Q: What does PET-OMat-S (machine-learned potential) give for Nb4Au3 (P6/mmm)?
A: The elastic constant C44 is 48.15 GPa, the Poisson's ratio (Voigt–Reuss–Hill average) is 0.362, the longitudinal wave speed c_L in a polycrystal is 4.403 km s⁻¹, the aggregate shear-wave velocity V_S is 2.046 km s⁻¹ and the Debye temperature from elastic constants is 260.8 K.